DFT results

Compound & Symmetry & Functional & Mean atomic volume [Å³/atom] \\
\hline
Ti2IrAg & P4/mmm & rMS-RPBEl & 15.9 \\
RuAsSe & P2$_{1}$/c & PBEsol & 17.3 \\